First-principles data

[r²SCAN] antiferrodistortive SrTiO₃, hydrogen-magnesium pair (Hᵢ–Mg_Ti), q = -1, point group Cs (remark: the perfect host has unstable modes in r2SCAN): H–O bond length at the defect = 0.973 Å, H···O distance from the defect H atom to the nearest acceptor it points toward = 1.848 Å, ⟨d(Mg–O)⟩ over 4 O neighbors of the defect Mg = 2.001 Å, total magnetic moment (spin contribution) = 0 μ_B